PdPtSi (I-4m2) | SevenNet-l3i5 (machine-learned potential) (remark: doubtful) | bulk modulus B 206 GPa
MgZnO2 (P4/mmm), (110) surface, 6.3 Å film | rigid-ion Morse (force field) | surface energy γ 1.05 J m-2